At the PET-OMat-S (machine-learned potential) level, Y4InN5 (space group Immm) shows a shear modulus (Hill average) of 98.85 GPa, a Young's modulus (Hill average) of 242.8 GPa, a Poisson's ratio (Hill average) of 0.228, a longitudinal speed of sound in a polycrystal of 6.717 km/s, a transverse speed of sound in a polycrystal of 3.987 km/s and an elastic Debye temperature of 539.9 K. At the PET-MAD-S 1.6 (machine-learned potential) level, Sc4N3F3 (space group C2) (-2% uniaxial strain along [100]) shows a volume of 12.8 Å³/atom.